Simulation summary

Formula & Method & Remark & Closest H separation at the energetically most favourable adsorption site [angstrom] & had at the global-minimum site (zero at the clean surface's outermost atom) [angstrom] & Bader partial charge at the energetically preferred site [e] & abs(μ_spin) on the adatom (Hirshfeld, lowest site) [μ_B] \\
\hline
a single Zn adatom on TiN(111), with a full layer of NH in the places of the next N & r²SCAN+rVV10 & an idealized termination & 2.59 & 1.86 & 0.03 & 0.00 \\